Compound & Case & Method & Remark & Energy of dissociation at 0 K [eV] \\
\hline
gas-phase dissociation SiMe(OMe)⁻ → SiMe + OCH3⁻ & - & ωB97M-V//ωB97X-D3(BJ) & not checked against measurements; more diffuse functions might bind the anion more; the ion is at best metastable & 3.27 \\
gas-phase dissociation SiMeCl⁺ → SiCl + CH3⁺ & - & ωB97M-V//ωB97X-D3(BJ) & not checked against measurements & 4.37 \\
the gas-phase dissociation Nb(NtBu)F3⁻ → Nb(NtBu)F2 + F⁻ & - & ωB97M-V//ωB97X-D3(BJ) & not checked against measurements & 3.69 \\
the gas-phase dissociation GeH2(SiH3)⁺ → GeH2⁺ (as loosely held pieces) + SiH3 & - & ωB97M-V//ωB97X-D3(BJ) & not checked against measurements & 3.35 \\
the gas-phase dissociation RuF(CO)4⁻ → Ru(CO)4⁻ + F & - & ωB97M-V//ωB97X-D3(BJ) & not checked against measurements; far from the other functionals & 4.38 \\
gas-phase dissociation MoOCl(NEt2)⁻ → MoO(NEt2)⁻ + Cl & - & ωB97M-V//ωB97X-D3(BJ) & not checked against measurements & 5.05 \\
the gas-phase dissociation LiCp⁺ → Li + Cp⁺ & - & ωB97M-V//ωB97X-D3(BJ) & not checked against measurements & 4.42 \\
gas-phase dissociation AsHPh⁺ → AsPh + H⁺ & - & ωB97M-V//ωB97X-D3(BJ) & not checked against measurements & 8.75 \\
the gas-phase dissociation ReO2Cl3⁺ → ReO2Cl2 + Cl⁺ & - & ωB97M-V//ωB97X-D3(BJ) & not checked against measurements & 4.34 \\
gas-phase dissociation AlMe2(O2CH)⁻ → AlMe2 + O2CH⁻ & - & ωB97M-V//ωB97X-D3(BJ) & not checked against measurements; the ion is at best metastable & 2.46 \\
gas-phase dissociation AlEtCl⁻ → AlCl⁻ + C2H5 & - & ωB97M-V//ωB97X-D3(BJ) & not checked against measurements & 2.69 \\
gas-phase dissociation Mo(vinyl)F5⁻ → Mo(vinyl)F4 + F⁻ & - & ωB97M-V//ωB97X-D3(BJ) & not checked against measurements & 3.47 \\
loss of F⁻ from gaseous TiF$_{4}$(AsH$_{3}$)⁻ to give TiF$_{3}$(AsH$_{3}$) & - & ωB97M-V//ωB97X-D3(BJ) & not checked against measurements & 3.86 \\
dissociation of gas-phase HfCl$_{3}$(OAc)⁺ into HfCl$_{2}$(OAc)⁺ and Cl & - & ωB97M-V//ωB97X-D3(BJ) & not checked against measurements & 1.18 \\
the gas-phase dissociation CH2=C=O⁺ → CHCO + H⁺ & parent molecule: ketene & ωB97M-V//ωB97X-D3(BJ) & not checked against measurements & 8.42 \\
loss of Cl⁻ from gaseous CFCl$_{2}$⁻ to give CFCl & - & ωB97M-V//ωB97X-D3(BJ) & not checked against measurements & 0.96 \\
the gas-phase dissociation InH2(NiPr2)⁺ → InH2 + NiPr2⁺ (rearranged) & - & ωB97M-V//ωB97X-D3(BJ) & not checked against measurements & 0.79 \\
reaction TiCl$_{3}$Br⁺(g) → TiCl$_{3}$(g) + Br⁺(g) & - & ωB97M-V//ωB97X-D3(BJ) & not checked against measurements; unsure, as CCSD(T) disagrees & 3.80 \\
gas-phase dissociation Mg(OMe)2⁺ → Mg(OMe) + OCH3⁺ (rearranged) & - & ωB97M-V//ωB97X-D3(BJ) & not checked against measurements & 2.04 \\
dissociation of gas-phase WF$_{5}$Cl⁺ into WF$_{5}$⁺ and Cl & - & ωB97M-V//ωB97X-D3(BJ) & not checked against measurements & 0.68 \\
the gas-phase dissociation Ge(O)Me⁺ → GeO⁺ + CH3 & - & ωB97M-V//ωB97X-D3(BJ) & not checked against measurements & 3.17 \\
gas-phase dissociation InMe2(vinyl)⁺ → InMe(vinyl)⁺ + CH3 & - & ωB97M-V//ωB97X-D3(BJ) & not checked against measurements & 0.49 \\
gas-phase dissociation BMe(NEtMe)⁺ → BMe⁺ + NEtMe & - & ωB97M-V//ωB97X-D3(BJ) & not checked against measurements & 7.39 \\
gas-phase dissociation SiMe3F⁺ → SiMe3⁺ + F & - & ωB97M-V//ωB97X-D3(BJ) & not checked against measurements & 3.15 \\
gas-phase dissociation CF3CH2CHF2⁻ (rearranged) → CHF2CH2CF2 + F⁻ & parent molecule: 1,1,1,3,3-pentafluoropropane & ωB97M-V//ωB97X-D3(BJ) & not checked against measurements; the ion is at best metastable & 1.67 \\
gas-phase dissociation AlMe2(OtBu)⁻ → AlMe2 + OtBu⁻ & - & ωB97M-V//ωB97X-D3(BJ) & not checked against measurements; the ion is at best metastable & 3.15 \\
dissociation of gas-phase HfCl(NH$_{2}$)$_{2}$⁺ into Hf(NH$_{2}$)$_{2}$⁺ and Cl & - & ωB97M-V//ωB97X-D3(BJ) & not checked against measurements & 5.10 \\
gas-phase dissociation WOCl4(NHMe2)⁻ → WOCl4⁻ + HNMe2 & - & ωB97M-V//ωB97X-D3(BJ) & not checked against measurements & 0.76 \\
dissociation of gas-phase POF$_{3}$⁺ into POF$_{2}$⁺ and F & - & ωB97M-V//ωB97X-D3(BJ) & not checked against measurements & 3.65 \\
gas-phase dissociation SiCl2(NMe3)⁺ → SiCl2⁺ + NMe3 & - & ωB97M-V//ωB97X-D3(BJ) & not checked against measurements & 3.36 \\
loss of Cl⁻ from gaseous MoSCl$_{2}$⁻ to give MoSCl & - & ωB97M-V//ωB97X-D3(BJ) & not checked against measurements & 3.09 \\
gas-phase dissociation TaCl4(OSiMe3)⁻ → TaCl3(OSiMe3) + Cl⁻ & - & ωB97M-V//ωB97X-D3(BJ) & not checked against measurements & 2.59 \\